Computed values

Compound  Symmetry  System  Method  Remark  Diffusion barrier of interstitial hydrogen along the most favourable path [eV]
lithium gadolinium double molybdate  I-4  ion: H, by: interstitial, directions: 1  r2SCAN (on a learned potential's structures, which DFT didn't relax again where its forces were small, with any size correction from that potential's own relaxations)  here with no correction for the supercell's size  0.55
double perovskite Ca<sub>2</sub>LuNbO<sub>6</sub>  -  -  r2SCAN (on a learned potential's structures, which DFT didn't relax again where its forces were small, with any size correction from that potential's own relaxations)  -  0.603
Gd2VO4(AsO4)  I-4m2  -  r2SCAN (on a learned potential's structures, which DFT didn't relax again where its forces were small, with any size correction from that potential's own relaxations)  -  0.385
Ba2MoO3F4  Cc  -  r2SCAN (on a learned potential's structures, which DFT didn't relax again where its forces were small, with any size correction from that potential's own relaxations)  -  0.177
NaLuTi<sub>2</sub>O<sub>6</sub>  Pmc2<sub>1</sub>  ion: H, by: interstitial, directions: 1  r2SCAN (on a learned potential's structures, which DFT didn't relax again where its forces were small, with any size correction from that potential's own relaxations)  -  0.508